DFT results

gas-phase dissociative electron attachment e⁻ + HfCl3(OEt) → HfCl2(OEt)⁻ + Cl
functional: r2SCAN-D4//ωB97X-D3(BJ)
remark: not checked against measurements
thermodynamic threshold energy at 0 K: 4.55 eV

a-HfO<sub>2</sub> with a surface OH coverage of 6.7 per nm², tetrakis(tert-butoxo)hafnium adsorbed on a full inhibitor layer of trimethoxy(propyl)silane (bound by Si(nPr)(OMe)3 + H* → SiC5H13O2* + CH4O; 2.5 per nm²), 1.19 nm² cell
functional: transition-state theory on HSE06-D3(BJ)//r2SCAN+rVV10
remark: not checked against measurements; crowded by its periodic images; one patch of a glass that a learned potential made; with estimated vibrations
lg(k<sub>des</sub>/s⁻¹), molecular desorption, T = 150 °C: 10.9
lg(k<sub>des</sub>/s⁻¹), molecular desorption, T = 250 °C: 12.8

reaction Mo((CH3)3CN)* → MoN* + CH3C(CH3)CH3* on Mo/N-terminated β-Mo2N(001)
functional: RPBE//rev-vdW-DF2
remark: this method puts whole depositions too far uphill; the program warned about an electronic state
ΔE<sub>rxn</sub> (species adsorbed separately): 0.27 eV

gas-phase reaction RuCpEt(CO)2 → RuEt(CO)2 + Cp
functional: a collision-limit estimate on ωB97M-V//PBE0-D3(BJ)
remark: not checked against measurements; unsure, as CCSD(T) disagrees
upper-limit estimate of log10(k<sub>∞</sub> / s⁻¹) at T = 200 °C: -20.1
upper-limit estimate of log10(k<sub>∞</sub> / s⁻¹) at T = 300 °C: -13.0
upper-limit estimate of log10(k<sub>∞</sub> / s⁻¹) at T = 400 °C: -8.0

surface decomposition of AlFI<sub>2</sub>* to AlI<sub>2</sub>* + F* on the Al termination of Al<sub>3</sub>Ti(110)
functional: RPBE//rev-vdW-DF2
remark: this method puts whole depositions too far uphill
ΔE<sub>rxn</sub> (species adsorbed separately): 0.29 eV

chlorine loss from adsorbed SiBrCl<sub>2</sub> (SiBrCl<sub>2</sub>* → SiBrCl* + Cl*) on the Si/Ti-terminated C54-TiSi<sub>2</sub>(131) slab with bulk axes a < b < c
functional: r2SCAN+rVV10//rev-vdW-DF2
remark: not checked against measurements
ΔE<sub>rxn</sub> (species adsorbed separately): -1.36 eV

gas-phase reaction AlMe2(iBu) → AlHMe2 + Me2C=CH2
functional: ωB97M-V//PBE0-D3(BJ)
remark: this method missed its lab check
one-step enthalpic barrier at 298 K: 105.2 kJ/mol
Gibbs free energy of activation at 298 K and 1 bar (one step): 114 kJ/mol
Gibbs free energy of activation at 500 K and 1 bar (one step): 117 kJ/mol
Gibbs free energy of activation at 700 K and 1 bar (one step): 120 kJ/mol

alpha-aluminum oxide (R-3c, no. 167), point defect Be<sub>Al</sub>, in its lowest form at each charge
functional: hybrid DFT (HSE06)
remark: the supercell may bias an open shell's anisotropy; not checked against measurements
change in defect formation energy at -1.5% volumetric strain under hydrostatic deformation, charge state 0: 7 meV
change in defect formation energy at +1.5% volumetric strain under hydrostatic deformation, charge state 0: -15 meV
strain-induced shift in formation energy under -2% in-plane biaxial strain on (001), charge state q = 0: -142 meV
strain-induced shift in formation energy under +2% in-plane biaxial strain on (001), charge state q = 0: 87 meV
ΔE<sub>form</sub> (-1% strain, uniaxial stress ∥ [100], q = 0, most stable orientation): -31 meV
ΔE<sub>form</sub> (+1% strain, uniaxial stress ∥ [100], q = 0, most stable orientation): 8 meV

bare Ru(0001), reaction HfCp2Cl2 → C10H9Cl2Hf* + H* (by C-H scission; HfCp2Cl2 = dichlorobis(cyclopentadienyl)hafnium) at a full inhibitor layer of bis(dimethylamino)dimethylsilane (bound by SiMe2(NMe2)2 → SiC6H17N2* + ½ H2; 1.9 per nm²), 1.57 nm² cell, gas at 10 Pa
functional: transition-state theory on r2SCAN+rVV10
remark: not checked against measurements; an unconfirmed saddle; the inhibitors move aside, over an unknown barrier; with estimated vibrations
Arrhenius activation energy of the surface reaction starting from the adsorbed state at 250 °C: 1.20 eV
lg(A/s⁻¹) for the forward reaction of the adsorbed reactant, T = 250 °C: 12.2
log10 of the surface reaction rate constant relative to the adsorbed state, k in s⁻¹, T = 250 °C: 0.6
log10 of the backward rate constant (s⁻¹) at 250 °C: 4.8
log10 of the reaction probability at 250 °C: -11.8

ion-pair process e⁻ + FeCl<sub>2</sub>(CO) → [FeCl<sub>2</sub>]⁻ + [CO]⁺ + e⁻ (gas phase)
functional: PBE0-D3(BJ)//ωB97X-D3(BJ)
remark: not checked against measurements
thermodynamic threshold energy at 0 K: 12.64 eV

stack of two antiparallel ZrSe<sub>2</sub> monolayers slipping from the AbC AcB to the AbC BaC stacking sequence, at -4% biaxial strain, sites lettered from the bottom, anions in capitals
functional: rev-vdW-DF2
remark: the same calculation in r2SCAN+rVV10 missed its lab check; rough, as the gap is nearly or fully closed; sensitive to the choice of valence shells
FK-model width of a shear domain boundary: 4.29 nm

zinc-blende gallium(III) phosphide, point defect Cl<sub>P</sub>, with the pure elements as reservoirs
functional: rev-vdW-DF2 with HSE06 band edges
remark: not checked against measurements
formation energy (E<sub>F</sub> = E<sub>g</sub>/2): 1.25 eV
thermodynamically stable charge state at E<sub>F</sub> = E<sub>VBM</sub> + E<sub>g</sub>/2: 2 e